(0001) face of beta-Si₃N₄ bearing 6.0 OH and 6.0 NH species per square nanometre, surface N atom (bonded to 3 Si; 1.2 Å below the surface's top heavy atom; one of 3 alike) / r2SCAN+rVV10 (remark: the surface is metastable, as it has a lower form) / N–Si bond length 1.72 Å
ZnO:Zr (P63mc, [Zr] = 1.2×10²¹ cm⁻³, 2.78% of Zn sites), periodic dopants in the neutral charge state, lattice vectors of the r2SCAN-relaxed undoped host, spin-orbit effects omitted / DFT (r2SCAN) (remark: not checked against measurements) / mean height above the valence-band top of the Zr d level resonant with the conduction band 4.17 eV / Zr d-band minimum in the conduction band (relative to EV) 4.05 eV / E_max(Zr d level in CB) − Ev 4.24 eV / occupancy of the Zr d level in the conduction band 0.0 % / proportion of the zirconium d level in the conduction band residing on zirconium 70 %
N on Se's site in free-standing monolayer 1T-SnSe2 / hybrid DFT (HSE06) (remark: not checked against measurements) / E^f[D^0] with N₂ gas and solid Se as reservoirs 3.05 eV
PdSi (palladium monosilicide) [Pnma], native palladium interstitial (Pdᵢ) / PBEsol + dilute-defect thermodynamics (remark: not checked against measurements) / low-T effective defect formation energy, E_f^eff, for the on-stoichiometry crystal 2.15 eV
amorphous WO₃ surface (4.1 OH nm⁻²) representing the native oxide on W compared with the amorphous SiO₂ surface (4.1 OH nm⁻²), initial uptake of MoOCl4 with no inhibitor, precursor partial pressure 10 Pa / transition-state theory on r2SCAN+rVV10 (no better than guessing on published processes) (remark: this method missed its lab check on sticking probabilities; first steps on ideal surfaces, not a film's selectivity; one patch of a glass that a learned potential made; the slab has a lower form; this approach missed its lab check on selectivity; uptake on oxidised W may be too low) / decimal log of the ratio of uptake rates on oxidized W and on SiO₂ at 250 °C -2.2 / decimal log of the ratio of uptake rates on oxidized W and on SiO₂ at 400 °C -1.7 / decimal log of the ratio of uptake rates on oxidized W and on SiO₂ at 550 °C -1.2
amorphous In-Ga-Zn-O (In:Ga:Zn = 1:1:2), O atom (bonded to 1 Ga and 2 Zn; 3.05 Å from the defect) at an O vacancy holding one H (charge +1; as H on metal; the missing O was bonded to 2 In and 2 Zn; nearest metals Zn at 1.9 Å, In at 2.1 Å, In at 2.5 Å, Zn at 3.0 Å and Ga at 3.4 Å) / LAK on r2SCAN geometries (remark: such values missed their lab check; a learned potential made the glass) / NQCC C_Q for ¹⁷O 4.81 MHz
RuAl(110) (clean surface), surface Ru atom (bonded to H, 6 Al and 4 Ru, and to C of the adsorbate; 0.1 Å above the adsorbate-free surface's top heavy atom; one of 2 alike) beside reacted Ru(EtCp)2 (split into C14H17Ru (on Al and Ru) and H (on Ru)), coverage 1.00 × 10¹⁴ cm⁻² / RPBE ΔSCF on r2SCAN+rVV10 geometries (remark: its lab check passed, but had no case like this; other products may be lower) / ruthenium 3d5/2 core-electron binding energy shift (ΔCEBE) from the same level in the substrate 0.17 eV
Σ11 (113)[1-10] symmetric tilt grain boundary of CaF2-structured CoSi₂ with substitutional Ag on Co sites, number of solute atoms per unit GB area = 2.13 nm⁻² / LAK + Landauer transport (remark: the same calculation in r2SCAN missed its lab check on pure metals' clean boundaries; may not be converged) / solute-induced increase in specific grain boundary resistance 0.5 fΩ m² / resistance–area product (RA) 2.56 fΩ m² / mean electron reflectivity 67.1 % / ballistic Landauer conductance per unit area 0.2620 ×10¹⁵ S/m²
clean ruthenium (10-10) surface, reaction MoO2Cl2 → MoO2Cl* + Cl*, 0.92 nm² supercell, gas pressure 10 Pa / transition-state theory on rev-vdW-DF2//r2SCAN+rVV10 (remark: this method missed its lab check on sticking probabilities; its electronic state is in doubt; no saddle was found; r2SCAN+rVV10's magnetism here may be an artefact; the path is probably at a poor site; the product can fall back, so it assumes a further step that takes 1 s) / log10 of the net rate per site in s⁻¹ at 150 °C, ignoring competing reactions -4.3 / log10 of the net rate per site in s⁻¹ at 250 °C, ignoring competing reactions -3.4 / log10 of the net rate per site in s⁻¹ at 350 °C, ignoring competing reactions -2.8 / log10 of the net rate per site in s⁻¹ at 450 °C, ignoring competing reactions -2.4
loss of Cl⁺ from gas-phase TaClBr₂⁺ leaving neutral TaBr₂ / ωB97M-V//ωB97X-D3(BJ) (remark: not checked against measurements; a ground state's spin is unsure) / fragmentation energy at 0 K 10.39 eV
a free-standing (011) film of 8 cation layers cut from polar orthorhombic (Pca21) HfO2, polar axis c, with 1 × (O replaced by NH) on each face per 37 Å² cell / r2SCAN+rVV10 (remark: not checked against measurements; it may have no barrier to the lower form; only metastable) / bond length averaged over cation layer 1 counting inward from the face toward which the polarization points 2.081 Å / bond length averaged over cation layer 2 counting inward from the face toward which the polarization points 2.136 Å / bond length averaged over cation layer 3 counting inward from the face toward which the polarization points 2.114 Å / bond length averaged over cation layer 4 counting inward from the face toward which the polarization points 2.103 Å / bond length averaged over cation layer 5 counting inward from the face toward which the polarization points 2.112 Å / bond length averaged over cation layer 6 counting inward from the face toward which the polarization points 2.134 Å
gas-phase dissociative electron attachment e⁻ + Si(NMe2)2(OiPr) → Si(NMe2)2 + OiPr⁻ / ωB97M-V//ωB97X-D3(BJ) (remark: not checked against measurements) / minimum energy thermochemically required for the reaction at 0 K 1.12 eV
atomic N adsorbed on a free monolayer of WS2, coverage 0.72 per nm², reacted: NS (with S from the surface, on W) / r2SCAN+rVV10 (remark: not checked against measurements; other products may be lower) / ΔE_ads, reactive, from the gas phase (exothermic < 0) -2.68 eV
isolated neutral Cd–Ir diatomic system, lowest-lying state found, central collision (b = 0), energy in the centre-of-mass frame / scalar-relativistic CCSD(T) (remark: not checked against measurements; lacks spin-orbit coupling, which matters here) / minimum interatomic separation R_min in a collision at 1 eV 2.143 Å / minimum interatomic separation R_min in a collision at 3 eV 1.984 Å / minimum interatomic separation R_min in a collision at 10 eV 1.768 Å / minimum interatomic separation R_min in a collision at 30 eV 1.523 Å / minimum interatomic separation R_min in a collision at 100 eV 1.241 Å
reaction Mo(N(CH3)2)4* → Mo(CH3NCH2)(N(CH3)2)3* + H* on Mo(110) precovered with 3.4 C2H5 per nm², cell cross-section 1.75 nm^2 / rev-vdW-DF2 / C–H distance in the transition state, breaking bond 1.49 Å / ν‡ (magnitude of the imaginary frequency, fixed slab) 1039 cm⁻¹ / net Bader charge of the adsorbate at the transition state -1.00 e / zero-point energy correction to the forward activation energy -0.15 eV
low-density a-InGaZnO₄ (ρ = 4.75 g/cm³), nearest metal to an H on metal at an O vacancy holding two H (charge 0) / HSE06 ΔSCF on r2SCAN geometries (remark: not checked against measurements; a learned potential made the glass) / In 3d BE shift vs. the defect-free film's In mean (highest of 5 sites occupied by In) 0.23 eV / site-to-site variation (1σ) in the In 3d core-level shift across the 5 sites where the atom in question is In 0.17 eV / avg. ΔBE(Zn 2p) (5 Zn sites, vs. mean Zn BE of the defect-free film) 0.05 eV / minimum Zn 2p core-level binding-energy shift over 5 Zn sites (relative to the Zn mean in the defect-free film) -0.54 eV / Zn 2p BE shift vs. the defect-free film's Zn mean (highest of 5 sites occupied by Zn) 0.43 eV / site-to-site variation (1σ) in the Zn 2p core-level shift across the 5 sites where the atom in question is Zn 0.42 eV